With r²SCAN+rVV10 with HSE06 band edges, we obtain for a hafnium diboride (0001)/Ge2As2Te5 (0001) Schottky contact (remark: this method failed a lab check: a barrier's change between two metals on one substrate) a φBn of -0.102 eV and a φBp of 0.554 eV.
Calculations on a samarium (0001)/rhombohedral molybdenum disulfide (0001) Schottky contact with r²SCAN+rVV10 with HSE06 band edges (remark: this method failed a lab check: a barrier's change between two metals on one substrate; 4f levels left out) yield a φBn of 0.498 eV and a φBp of 0.913 eV.